First-principles data

Lu substituting for Y in YPt2Cu (I4/mmm) (1 in 8) was studied in PET-OMat-S (machine-learned potential), where its substitution energy equals -0.34 eV.
Within DFT (LDA), a neutral Ni vacancy in Ni2Al9 (P21/c) (44-atom cell, Al-rich) (remark: doubtful: it includes the strain energy of another functional's geometry) is found to have a formation energy of 0.66 eV.